Computed values

Bi16TiO19(SO3)7 [P1]; HSE06; calculated minimum direct band gap: 3.61 eV; calculated band-gap energy (incl. SOC): 2.99 eV; ρ: 7.36 g/cc; energy relative to competing phases: 76 meV per atom